{"formula": "wurtzite GaN", "sg": "P63mc", "case": "As on N's site next to Sc on Ga's site, charge +2, spin 1, about Cs symmetry, nucleus: Ga with 4 N at 1.92 to 1.97 Å, 5.01 Å from the atom with the most spin, mean of 2 alike", "xc": "r²SCAN on HSE06 geometries", "remark": "rough, as it's sensitive to the k-mesh; the isotropic part lacks core polarization; in a test radical the isotropic part was over 25% off the all-electron value", "gallium-69 contact hyperfine constant [MHz]": -11.2, "b(⁶⁹Ga) (axial hf term, A∥ = a + 2b) [MHz]": 2.46}